Task: estimate the DFT-r2SCAN result for BaAlGaB2O7 (space group R3) (+2.4% uniaxial strain along [11-20], other dimensions held).
Answer: ε(0) 6

Task: estimate the DFT (LDA) result for ordered GaSe0.75S1.25 (space group P1, triclinic) ((001)-plane biaxial strain: -1.2%).
Answer: calculated energy band gap 0.9 eV